clean TiN (100) facet, reaction [C2H5O]* + MoO2Cl2 → Cl* + [C2H5O]MoO2Cl at a full inhibitor layer of ethanol (bound by EtOH → C2H5O* + ½ H2; 6.7 per nm²), less one molecule per cell,, 1.78 nm² supercell; rev-vdW-DF2//r2SCAN+rVV10 (remark: not checked against measurements; its electronic state is in doubt); reaction energy from the separated reactants to the separated products: 0.13 eV
adsorbate-free W(110), surface W atom (bonded to 10 W, and to Si and I of the adsorbate; 0.1 Å above the adsorbate-free surface's top heavy atom; one of 2 alike) beside reacted SiH2I2 (split into SiH2 (on W) and 2 × I (on W)), adsorbed at an areal density of 0.88/nm²; r2SCAN ΔSCF on r2SCAN+rVV10 geometries (remark: its lab check passed, but had no case like this; other products may be lower); W 4f7/2 BE (vs. EF, one-point calibration to experiment): 31.26 eV; ΔBE(W 4f7/2) vs. the substrate peak: -0.13 eV; W 4f7/2 CLS in the initial-state approximation, relative to the substrate peak: -0.03 eV; final-state contribution to the W 4f7/2 core-level shift relative to the substrate peak: -0.10 eV
gas-phase insertion transition state [Ti(CH3)Cl3···SiH2]‡ leading to Ti(SiH2CH3)Cl3, singlet PES; ωB97X-D3(BJ); magnitude of ν_imag: 60 cm⁻¹; overall charge on the first reactant's atoms by Hirshfeld (stockholder) partitioning: 0.07 e
TiF3-NH2 + HF/H3O⁺ reaction (aq, Ti–N cleavage, cluster model of oxidized Ti nitride surface), reactants plus 3 explicit H2O, preformed etchant complex conc. 1 M, incoming group attaches to the metal first; LC-ωPBE-D3(BJ)/SMD//B3LYP-D4 (remark: this method missed its lab check; the change with temperature is unreliable; the metal has fewer neighbors than in many solids, so may react far more easily than its film; the metal may hold too few waters; ωB97M-V's barriers on metals are below measured ones); log10 of the Eyring rate constant per bond (s⁻¹) at 80 °C and 1 M preassociated etchant: 3.5
the aqueous cleavage of the Si-C bond of Si(OSiH3)(OH)2-CH3 (a cluster model of a low-k organosilicate) by water, 3 further explicit waters, in pure water, associative path; ωB97M-V/SMD//B3LYP-D4 (remark: this method missed its lab check; the change with temperature is unreliable; a lower path may exist); activation free energy at 80 °C (largest rise from the reactants or any earlier minimum): 209.6 kJ mol⁻¹; base-10 logarithm of the per-bond Eyring rate (s⁻¹) in neat water at 80 °C: -18.1; activation free energy at 160 °C (largest rise from the reactants or any earlier minimum): 224.6 kJ mol⁻¹; base-10 logarithm of the per-bond Eyring rate (s⁻¹) in neat water at 160 °C: -14.1
wurtzite gallium mononitride (space group P63mc), P-P pair (PN–PN), charge +2, atom: N with 4 Ga at 1.91 to 1.99 Å, 3.6 Å from the defect; HSE06 ΔSCF on r2SCAN geometries (remark: such values missed their lab check); binding-energy shift of the N 1s photoemission peak from its position in the defect-free material: 0.85 eV
bixbyite diindium trioxide (space group Ia-3), P dopant on an In site (PIn), In position of site symmetry C2, defect charge +2, defect density 1E20/cm³, electron-phonon scattering not included; PBEsol (partly with r2SCAN force constants) + T-matrix and Boltzmann transport (remark: the same calculation in r2SCAN missed its lab check on dopants that give free carriers; the defect's scattering is probably a little low); reduction in lattice thermal conductivity at room temperature: 37 %; excess thermal resistivity at room temperature: 47 m K/kW
bcc Mo(110) with 8.0 C atoms per nm², deposited at random and annealed, mean of 2 samples, 112 Å² surface cell; LAK + Boltzmann transport (remark: the same calculation in r2SCAN missed its lab check); non-specularity 1 − p of electron scattering (0 if specular): 0.753; current-direction-averaged slope of film resistivity versus inverse thickness per surface, thick-film limit: 8.20 μΩ cm nm; thickness-normalized surface resistivity contribution, Δρ·t per surface, thick film, [001] current direction: 9.76 μΩ cm nm; thickness-normalized surface resistivity contribution, Δρ·t per surface, thick film, [1-10] current direction: 6.64 μΩ cm nm
Cl on O's site in amorphous In-Zn oxide (In:Zn = 1:3), mean over sites, Fermi level at the conduction band minimum, against ½Cl2 and ½O2; HSE06 (relaxed in HSE06) (remark: a learned potential made the glass; not checked against measurements; some sites trap no further electrons); defect formation energy, q = +1: 1.46 eV
the gas-phase reaction BiPh3 → BiPh2 + Ph; PBE0-D3(BJ); Bi-L bond length in the reactant (L = leaving ligand, bound through C): 2.240 Å; total Wiberg-Mayer bond index to the leaving ligand: 0.90; relaxed stretching force constant of the bond being broken: 192 N/m; net Bader charge on the leaving group in the reactant: -0.34 e; vertical bond dissociation energy, electronic energy only: 279 kJ mol⁻¹
B/Cu(111) penetration TS, between the most favorable site in the first 2.15 Å below the surface and the most favorable one 2.15–4.3 Å down, 2.0 B atoms/nm²; rev-vdW-DF2; maximal displacement magnitude among host atoms: 1.64 Å; E_strain(host): 2.12 eV
abstraction SiCl4(g) + SiH3(g) → SiCl3(g) + SiH3Cl(g); transition-state theory with Eckart tunneling on PW6B95-D3(BJ)//ωB97X-D3(BJ); log₁₀ of the rate coefficient in cm³ molecule⁻¹ s⁻¹ at 100 °C in the high-pressure limit: -19.9; log₁₀ of the rate coefficient in cm³ molecule⁻¹ s⁻¹ at 200 °C in the high-pressure limit: -18.2; log₁₀ of the rate coefficient in cm³ molecule⁻¹ s⁻¹ at 300 °C in the high-pressure limit: -17.1; log₁₀ of the rate coefficient in cm³ molecule⁻¹ s⁻¹ at 400 °C in the high-pressure limit: -16.3
Ru substituting for Rh at the Σ3 (111)[1-10] symmetric tilt grain boundary in CsCl-type RhAl, one solute atom per 0.61 nm²; RPBE (remark: not checked against measurements); E_seg,min (from a substitutional site in bulk RhAl, negative if bound): 0.27 eV
gaseous Sn(tBu), name: (tert-butyl)tin; B2GP-PLYP-D3(BJ)//ωB97X-D3(BJ) (remark: not checked against measurements); vertical IP: 6.54 eV; adiabatic ionization energy (AIE): 6.48 eV; EA_vert: 0.90 eV; adiabatic electron affinity Eea: 1.02 eV; vertical detachment energy of the anion: 1.03 eV
elemental rhodium (space group Fm-3m), free-standing (111) nanofilm (thickness 1.76 nm), 8-atomic-layer slab, ordered O adsorption on the top side at a coverage of 8 × 10¹⁴ atoms/cm², conduction along [1-21] at 300 K; RPBE on rescaled r2SCAN geometries (remark: not checked against measurements; functionals differ widely on its moments); width-normalised ballistic conductance for a chemical potential shift of -0.2 eV: 37.0 G₀/nm; width-normalised ballistic conductance for a chemical potential shift of -0.1 eV: 35.6 G₀/nm; width-normalised ballistic conductance for a chemical potential shift of +0.1 eV: 34.3 G₀/nm; width-normalised ballistic conductance for a chemical potential shift of +0.2 eV: 33.4 G₀/nm
zirconium disilicide (space group Cmcm), V_ZrV_Si; RPBE (remark: the same calculation in r2SCAN missed its lab check on diffusion in compounds); effective defect formation energy in the stoichiometric compound at 300 °C: 2.25 eV